{"compound": "bare m-HfO2(001) surface", "system": "Cl atom (bonded to Al) of intact adsorbed AlCl3, adsorbate coverage of 0.95 per nm²", "method": "r2SCAN+rVV10", "remark": "the surface is metastable, as it has a lower form; at best metastable, as a reacted form is lower", "d_Cl-Al [angstrom]": 2.14, "height above the topmost non-hydrogen atom of the adsorbate-free surface [angstrom]": 3.2}
{"compound": "clean Pt(111)", "system": "Cl atom (in AlCl2; bonded to Al, and to Pt of the surface) of the adsorbed product of the step AlCl3 → AlCl2* + Cl*, adsorbate coverage of 0.94 per nm²", "method": "r2SCAN+rVV10", "remark": "the program warned about the relaxation's electronic state; the product may have lower forms", "d_Cl-Al [angstrom]": 2.21, "interatomic distance of the Cl-Pt bond (adsorbate to substrate) [angstrom]": 2.55, "height above the topmost non-hydrogen atom of the adsorbate-free surface [angstrom]": 2.6}